Simulation summary

We ran HISS on an N dangling bond (backed by three Ga) with added H near the interface of Si3N4 on the polar faces of Al0.25Ga0.75N (1.0 Å into the Al0.25Ga0.75N from interface 2, the N face, (000-1), of Al0.25Ga0.75N against Si3N4) (remark: one site in one model; a lower structure may be missing; not checked against measurements) and found that its E_pass (vs. H2 molecules, EF at Al0.25Ga0.75N midgap, exothermic if negative) is -2.27 eV. When the reaction Ru(CH2C(CH)CH2)* → Ru* + CH2C(CH)CH2* on Al-terminated RuAl(100) is calculated with r2SCAN+rVV10//rev-vdW-DF2 (remark: this method puts whole depositions too far uphill), the ΔE_rxn (species adsorbed separately) is 0.25 eV. We ran r2SCAN+rVV10 on GaN in the NaCl (B1) structure containing 12.5% zinc and 12.5% silicon on the metal sites (σ = 0, single SQS configuration, Ga36Zn6Si6N48) and found that its effective coordination number of N is 5.6 and its mean interatomic distance from N to its bonded neighbors is 2.071 Å. When the gas-phase dissociative electron attachment e⁻ + Cu(hfac)(vtms) → Cu(hfac)⁻ + SiMe3(vinyl) (hfac: hexafluoroacetylacetonato, vtms: vinyltrimethylsilane) is calculated with r2SCAN-D4//ωB97X-D3(BJ) (remark: not checked against measurements), the thermodynamic threshold (T = 0 K) is 0.53 eV.